Computed values

Formula  Space group  Theory  Calculated band gap E_g of an isolated single layer [eV]
SbSeI  C2/m  r²SCAN+rVV10  1.65
Pb2HgO2I2  C2/m  r²SCAN+rVV10  2.62